| Compound | Space group | System | Theory | Remark | Result |
|---|---|---|---|---|---|
| PdTa₅W₄ | P4/mmm | - | HSE06 | - | calculated energy band gap 0.0 eV |
| Cu₂GeO₆Si | Pmm2 | - | HSE06+D3(BJ) | - | calculated energy band gap 0.0 eV |
| B20 NiSi | P213 | Cr substituting for Si, 1 in 16 | r2SCAN+rVV10 | - | density of states within about 0.4 eV of the Fermi energy 0.319 states/eV per atom; spin polarization near EF -0.91 %; cell spin magnetic moment 4.25 μB; largest single-site spin moment (m_max) 3.319 μB |
| Au₃Mn | - | thin (0001)-oriented layer, thickness t ≈ 9 Å | r2SCAN | not the ground state | work function φ 4.9 eV |